| crystal | system | method | length of the forming H–I bond [Å] | MBO of the forming H–I bond |
|---|---|---|---|---|
| activated complex in the gas-phase protolytic reaction MoI$_{4}$ + HN(CH$_{3}$)$_{2}$ → Mo(N(CH$_{3}$)$_{2}$)I3 + HI | on the triplet potential energy surface | ωB97X-D3(BJ) | 1.82 | 0.73 |
| activated complex in the gas-phase protolytic reaction TaI$_{5}$ + (CH$_{3}$)$_{3}$CNH$_{2}$ → Ta((CH$_{3}$)$_{3}$CNH)I4 + HI | singlet-state reaction | ωB97X-D3(BJ) | 1.71 | 0.73 |